Computed values

ωB97M-V//r2SCAN+rVV10 with a CCSD(T) cluster correction gives the reaction O-SiCl3* + NH3 → O-SiCl2(NH2)* + HCl (co-reactant's ligand exchange; following O-H* + SiCl4 → O-SiCl3* + HCl; the grafted Si is bonded to one O of the surface) on α-cristobalite SiO2(101) with single silanols (one OH per surface Si) at 4.9 per nm² (1.63 nm² cell) (remark: not checked against measurements; that state lies past the path's highest saddle) an E_ads of the unreacted molecule (negative = bound) of -0.61 eV.
r2SCAN+rVV10 gives the etch step (*Si)3SiH + Cl2(g) → (*Si)3SiCl + HCl(g) (Cl2 replacing H) on mono-H-terminated Si(111), one H per top-layer Si (1.15 nm² cell) (remark: not checked against measurements) an adsorption energy E_ads prior to reaction, with negative values for exothermic adsorption of -0.23 eV, an energy change of reaction, separated reactants to products after desorption of -2.80 eV, an energy change from the separated reactants to the products as adsorbed, desorption not included of -2.89 eV and an E_des of the gaseous product of 0.09 eV.